the reaction Ir(cod)(Cp)* → Ir(cod)* + (Cp)* on Ir(111) precovered with 5.6 CO per nm² (1.61 nm² cell, cod: 1,5-cyclooctadiene) was studied in harmonic transition-state theory on RPBE//rev-vdW-DF2 (remark: the path may rise further; only an estimate, as no saddle converged; may be too fast, as any rise to the separated fragments isn't counted; the reactant is unbound in this method, so this means little), where its log10 k_f(200 °C) in s⁻¹ equals 4.9, its log10 k_f(300 °C) in s⁻¹ equals 6.1 and its log10 k_f(400 °C) in s⁻¹ equals 6.9. Within harmonic transition-state theory on rev-vdW-DF2, the reaction Al(CH3)3* → Al(CH3)2* + CH3* on Al-terminated γ-TiAl(110) precovered with 8.8 CH3 per nm² (1.37 nm² cell) (remark: this method missed its lab check on clean surfaces' barriers; the surface itself rearranges; an adsorbed state may be short-lived; it may split as it lands; the layer has a lower arrangement that the search missed; the saddle has no imaginary mode on a rigid slab; the layer rearranges into a higher form than its reference, and a lower one may exist; the search may have missed a lower arrangement of the layer; may include a further rebuilding of the surface; the layer is metastable; may be too fast, as any rise to the separated fragments isn't counted) is found to have a log10 k_f(200 °C) in s⁻¹ of -11.9, a log10 k_f(300 °C) in s⁻¹ of -8.2 and a log10 k_f(400 °C) in s⁻¹ of -5.7. Within harmonic transition-state theory on optB88-vdW//rev-vdW-DF2, the reaction MoH2Cp2* + O* → MoH2(cyclo[CCHCHCHCH])(Cp)* + OH* on Mo(321) precovered with 10.8 O per nm² (1.67 nm² cell) (remark: the same calculation in rev-vdW-DF2 missed its lab check on clean surfaces' barriers; an adsorbate's ring lies on the surface, and has nearly left its metal; an adsorbed state may be short-lived; it may split as it lands; the barrier may be far too high, as the path may not begin at the reactant's lowest pose; may be too fast, as any rise to the separated fragments isn't counted) is found to have a log10(k_f/s⁻¹) at 200 °C, per site at unit coverages of -7.0, a log10(k_f/s⁻¹) at 300 °C, per site at unit coverages of -3.5 and a log10(k_f/s⁻¹) at 400 °C, per site at unit coverages of -1.0. the reaction MoH2(Cp)* → MoH(Cp)* + H* on Mo/Si-terminated tetragonal MoSi2(110) was studied in harmonic transition-state theory on rev-vdW-DF2 (remark: this method missed its lab check on barriers), where its log10 k_f(200 °C) in s⁻¹ equals 9.6, its log10 k_f(300 °C) in s⁻¹ equals 10.2, its log10 k_f(400 °C) in s⁻¹ equals 10.7 and its log10(k_rev/s⁻¹) at 300 °C, per site at unit coverages equals 8.2. Within harmonic transition-state theory on r2SCAN+rVV10//rev-vdW-DF2, the reaction Al(EtCp)Cl2* → AlCl2* + (EtCp)* on Al/Ru-terminated RuAl(110) (remark: the same calculation in rev-vdW-DF2 missed its lab check on barriers; an adsorbate's ring lies on the surface, and has nearly left its metal; the slab's lower magnetic state isn't used) is found to have a log10 k_f(200 °C) in s⁻¹ of 9.2, a log10 k_f(300 °C) in s⁻¹ of 10.0 and a log10 k_f(400 °C) in s⁻¹ of 10.6. Within harmonic transition-state theory on r2SCAN+rVV10//rev-vdW-DF2, the reaction Ni(CH2CHCH2)2* → Ni(CH2CHCH2)(CH2CCH2)* + H* on Si-terminated NiSi2(111) precovered with 5.2 CH2CHCH2 per nm² (1.15 nm² cell) (remark: the same calculation in rev-vdW-DF2 missed its lab check on clean surfaces' barriers; the surface itself rearranges; it may split as it lands; the layer has a lower arrangement that the search missed; the search may have missed a lower arrangement of the layer; may be too fast, as any rise to the separated fragments isn't counted) is found to have a log10 k_f(200 °C) in s⁻¹ of -12.6, a log10 k_f(300 °C) in s⁻¹ of -8.4 and a log10 k_f(400 °C) in s⁻¹ of -5.5. the reaction Ti(N(CH3)2)2Cl2* → Ti(CH3NCH2)(N(CH3)2)Cl2* + H* on Si-terminated C49-TiSi2(021) (axes a < c < b) was studied in harmonic transition-state theory on optB88-vdW//rev-vdW-DF2 (remark: the same calculation in rev-vdW-DF2 missed its lab check on barriers; the barrier may be too low, as DFT didn't follow the whole path), where its log10 k_f(200 °C) in s⁻¹ equals 5.1, its log10 k_f(300 °C) in s⁻¹ equals 6.4, its log10 k_f(400 °C) in s⁻¹ equals 7.3, its log10(k_rev/s⁻¹) at 300 °C, per site at unit coverages equals 3.9 and its reactive sticking coefficient at 300 °C (log10) equals -0.7. Within harmonic transition-state theory on RPBE//rev-vdW-DF2, CH₃CH_ads → CH₂CH_ads + H_ads on aluminum-terminated NiAl(100) is found to have a log10 k_f(200 °C) in s⁻¹ of 2.3, a log10 k_f(300 °C) in s⁻¹ of 4.2, a log10 k_f(400 °C) in s⁻¹ of 5.5 and a log10(k_rev/s⁻¹) at 300 °C, per site at unit coverages of 3.4. Within harmonic transition-state theory on rev-vdW-DF2, the reaction H2* + F* → HF* + H* on Si-terminated ZrSi2(021) (axes c < a < b) (remark: this method missed its lab check on barriers) is found to have a log10(k_f/s⁻¹) at 200 °C, per site at unit coverages of 1.2, a log10(k_f/s⁻¹) at 300 °C, per site at unit coverages of 3.2, a log10(k_f/s⁻¹) at 400 °C, per site at unit coverages of 4.7 and a log10(k_rev/s⁻¹) at 300 °C, per site at unit coverages of 8.4. Within harmonic transition-state theory on rev-vdW-DF2, the surface step Ti(CH₃)Cl₃* + H* → Ti(CH₃)Cl₂* + HCl* on the N/Ti-terminated (100) face of TiN (remark: this method missed its lab check on barriers; freeing the products takes more than this barrier; the path's real top is probably higher; only an estimate, as no saddle converged; a reactant or product has no intact minimum) is found to have a log10(k_f/s⁻¹) at 200 °C, per site at unit coverages of -7.2, a log10(k_f/s⁻¹) at 300 °C, per site at unit coverages of -3.2 and a log10(k_f/s⁻¹) at 400 °C, per site at unit coverages of -0.4. SiClF₃* → SiF₃* + Cl* on the Ni/Si-terminated NiSi(010) surface (lattice parameters b < a < c) was studied in harmonic transition-state theory on RPBE//rev-vdW-DF2 (remark: the reactant is unbound in this method, so this means little), where its log10 k_f(200 °C) in s⁻¹ equals 4.5, its log10 k_f(300 °C) in s⁻¹ equals 5.8 and its log10 k_f(400 °C) in s⁻¹ equals 6.7. Within harmonic transition-state theory on RPBE//rev-vdW-DF2, the reaction Ti(cyclo[CCHCHCHCH])(Cp)* → Ti(Cp)* + cyclo[CCHCHCHCH]* on Si-terminated TiSi(210) (axes b < c < a) (remark: an adsorbate's ring lies on the surface, and has nearly left its metal) is found to have a log10 k_f(200 °C) in s⁻¹ of 9.0, a log10 k_f(300 °C) in s⁻¹ of 9.6 and a log10 k_f(400 °C) in s⁻¹ of 10.1. SiH₃F* → SiH₃* + F* on Si/Ti-terminated Ti₅Si₃(0001) was studied in harmonic transition-state theory on rev-vdW-DF2 (remark: this method missed its lab check on barriers; the program warned about an electronic state; it probably has a faster way to split), where its log10 k_f(200 °C) in s⁻¹ equals 9.7, its log10 k_f(300 °C) in s⁻¹ equals 10.3, its log10 k_f(400 °C) in s⁻¹ equals 10.7, its log10(k_rev/s⁻¹) at 300 °C, per site at unit coverages equals 0.9 and its reactive sticking coefficient at 300 °C (log10) equals 0.0. Within harmonic transition-state theory on rev-vdW-DF2, the reaction Co(acac)2* → Co(acac)* + acac* on Si-terminated CoSi2(111) precovered with 16.1 Si per nm² (1.49 nm² cell, acac: acetylacetonate) (remark: this method missed its lab check on clean surfaces' barriers; the barrier may be too high, as the path starts above the reactants' lowest state; the program warned about an electronic state; may be too fast, as any rise to the separated fragments isn't counted) is found to have a log10 k_f(200 °C) in s⁻¹ of 3.5, a log10 k_f(300 °C) in s⁻¹ of 5.3, a log10 k_f(400 °C) in s⁻¹ of 6.5 and a reactive sticking coefficient at 300 °C (log10) of 0.0. the reaction Rh(acac)(cod)* + H* → Rh(cod)* + Hacac* on Rh(111) precovered with 5.1 H per nm² (1.57 nm² cell, Hacac: acetylacetone (enol), acac: acetylacetonate, cod: 1,5-cyclooctadiene) was studied in harmonic transition-state theory on RPBE//rev-vdW-DF2 (remark: a lower path, on which other bonds change too, may exist; may be too fast, as any rise to the separated fragments isn't counted), where its log10(k_f/s⁻¹) at 200 °C, per site at unit coverages equals 3.1, its log10(k_f/s⁻¹) at 300 °C, per site at unit coverages equals 5.2 and its log10(k_f/s⁻¹) at 400 °C, per site at unit coverages equals 6.6. CH₃CH(CH₃)CH₃* → CH₃CH(CH₂)CH₃* + H*, Al/Cu-terminated θ-CuAl₂(101) was studied in harmonic transition-state theory on RPBE//rev-vdW-DF2 (remark: the reactant is unbound in this method, so this means little), where its log10 k_f(200 °C) in s⁻¹ equals -5.4, its log10 k_f(300 °C) in s⁻¹ equals -2.4 and its log10 k_f(400 °C) in s⁻¹ equals -0.2.